Q: What does GGA-PBEsol give for TiSiC<sub>2</sub> [P6<sub>3</sub>mc, #186] ((0001)-plane biaxial strain: -1.5%)?
A: The conduction-band effective mass is 0.34 m_0.

Task: estimate the GGA-PBEsol result for YGa<sub>2</sub>AlO<sub>6</sub> [R3, #146].
Answer: conduction-band effective mass 0.34 m_0